Simulation summary

Calculations on interstitial O paired with Mn substituting for Al in ruthenium aluminide [Pm-3m, No. 221] (CsCl structure type, 108 lattice sites, pair separation 3.38 Å, no common host nearest neighbours, O with 2 Al and 2 Ru nearest neighbours) with r2SCAN yield a shortest O-Al distance of 1.81 Å.